First-principles data

[r2SCAN meta-GGA] Ba₃Pd₄Au₄ [I4̄2m, tetragonal], neutral Va_Au, supercell size: 33 atoms, reference: pure elements: E_f = 1.3 eV
[PET-OMAD-S (machine-learned potential)] C49 titanium disilicide [Cmcm, orthorhombic], neutral Va_Ti, 30-atom supercell, Ti-rich conditions: E_f = 3.0 eV
[SevenNet-0 (machine-learned potential)] ordered Ge₀.₃₇₅Si₀.₆₂₅ [I4̄2m, tetragonal], neutral Va_Si (next to 3 Ge and 1 Si), 64-atom supercell, Ge-rich conditions: E_f = 1.6 eV
[AM05] V₆CrGe [Pm3̄, cubic], neutral Va_Cr, supercell size: 32 atoms, reference: pure elements (remark: doubtful: it includes the strain energy of another functional's geometry): E_f = 3.0 eV